Computed values

At the rVV10 level, molybdenum vanadium tin sulfide (Mo2VSnS8) [Imm2] shows a net magnetic moment of 0.09 μB per atom.
According to LAK, Hf4Ru7Si6 [Im-3m] has a density of states within about 0.4 eV of the Fermi level of 0.501 states/eV per atom.
According to GGA-PBEsol, a (100) slab of Sr2TeH2 [I4/mmm] (film 8.2 angstroms in thickness) has an ionization potential of 2.41 eV.
According to r²SCAN, a neutral Ta vacancy (site 1 of 2) in HfTaNbC3 [P3m1] (48-atom cell, from the pure elements) has a formation energy of 5.53 eV.
According to HSE, the (0001) surface of CaAu3Zn3 [P63/m] (4.2 Å film) (remark: doubtful) has an electron affinity of 3.38 eV.
At the r²SCAN level, ordered CaMgSi0.25Ge0.75 [I4mm] (remark: doubtful) shows a mean electron effective mass of 0.26 electron masses.
At the TASK level, a thin (0001)-oriented layer of barium nickel fluoride (Ba2NiF6) (ca. 9 Å thick, in the ordered crystal's own setting, outermost Ba sites occupied by Pb) shows an ionization potential of 5.54 eV.
According to GGA-PBEsol, ordered In0.5Ga0.5NbO4 [P2] has a static dielectric constant of 24.4.
According to GGA-PBEsol, a (001) slab of intermetallic Pt4Cu5 [I4/mmm] (film 3.8 angstroms in thickness) has a surface energy of 2.13 J/m².
According to r²SCAN, AlTiBrCl5 [P1] has a density of 3.090 g/cm³, a mean distance to the nearest neighbour of 2.368 Å, a lattice constant a of 6.040 Å, a lattice constant b of 6.128 Å, a lattice constant c of 6.541 Å and a mean distance from Br to its 2 nearest neighbours of 2.525 Å.
According to HSE, TiBaAs2O8 [C2/m] has a calculated widest gap near the Fermi level of 4.440 eV and a calculated gap between filled and empty levels of 4.440 eV.
According to GGA-PBEsol, Ga substituting for Co in CoAl11 [P-3m1] (1 in 4) has a density of states within about 0.4 eV of the Fermi level of 0.458 states/eV per atom, a spin polarisation near the Fermi level of -2.16 % and a largest spin moment on one atom of 0.314 μB.
According to r2SCAN-L, a neutral C interstitial in Ti3Ta3C4Si2 [P-3m1] (48-atom cell) has a density of states within about 0.4 eV of the Fermi level of 0.334 states/eV per atom.
According to LDA, Pd substituting for Ru (next to 3 Al, 1 Co, 7 Cu and 3 Ru) in Ru2CoCu4Al [R3m] (1 in 8) has a density of states within about 0.4 eV of the Fermi level of 0.784 states/eV per atom, a spin polarisation near the Fermi level of -16.83 %, a net spin moment of the cell of 8.2 μB and a largest spin moment on one atom of 1.532 μB.
According to r²SCAN, L10 VIr [P4/mmm] has a density of states within about 0.2 eV of the Fermi level of 1.035 states/eV per atom and a mean Fermi velocity of 4.553 10⁵ m/s.
At the vdW-DF-cx level, strontium zinc aluminum germanide (SrZn2AlGe) [C2] shows a density of states within about 0.4 eV of the Fermi level of 0.226 states/eV per atom.
At the GGA-PBEsol level, CoRuNi4Cu6 [Cm] shows a mean distance from Ru to its 12 nearest neighbours of 2.508 Å and a mean distance from Co to its 12 nearest neighbours of 2.501 Å.
According to RS-DDH, a Vac_O⁰ center (next to 1 Hf and 2 Ti) in TiHf2GeO8 [Pmmm] (simulation box of 36 atoms) (remark: doubtful: the moment doesn't fit the electron count, so bands are partly filled on this k-mesh) has a calculated widest gap near the Fermi level of 1.918 eV, a calculated gap between filled and empty levels of 0.000 eV, a net spin moment of the cell of 1 μB and a largest spin moment on one atom of 0.628 μB.
At the r2SCAN-L level, palladium telluride (Pd13Te3) [Fd-3m] (remark: doubtful: it includes the strain energy of another functional's geometry) shows a formation energy of -0.18 eV per atom.
At the r²SCAN level, a thin (010)-oriented layer of indium monobismuthide (ca. 8 Å thick, in the ordered crystal's own setting, outermost In sites occupied by Al) (remark: doubtful) shows a density of states within about 0.2 eV of the Fermi level of 0.601 states/eV per atom.
At the GGA-PBEsol level, ordered Cd0.25Hg0.75Te [Amm2] shows a volume of 36.5 Å³ per atom.
At the GGA-PBEsol level, a Vac_Cl⁰ center in potassium scandium chloride (K3ScCl6) [R-3] (simulation box of 30 atoms) shows a net spin moment of the cell of 1 μB and a largest spin moment on one atom of 0.254 μB.
According to r²SCAN, Si substituting for As in Cu2HfAs2 [P-3m1] (1 in 18) has a substitution energy of 0.46 eV.
At the PET-OMAD-S (machine-learned potential) level, a (0001) slab of titanium bismuth nitride (Ti6Bi2N) [P-3m1] (film 9.6 angstroms in thickness) shows a surface energy of 1.48 J/m².